First-principles data

inward diffusion of Cl at the Si-terminated NbSi2(10-12) surface, 1.0 Cl atoms/nm², from its most stable site on the surface to that up to 2.15 Å deep by rev-vdW-DF2 (remark: not checked against measurements; a host atom moved far off its site; a lower route may have been missed; rough, as the saddle is mainly a motion of other atoms) → zero-point vibrational energy (ZPVE) correction to the barrier height 0 eV, attempt frequency ν0 (T = 300 °C) 2.5e+12 s⁻¹